Simulation summary

[GGA-PBEsol] Ge7C [P3m1], Ge-site Bi (site 2 of 7), 3.57% Bi doping: DOS within ~0.4 eV of EF = 0.161 states/eV per atom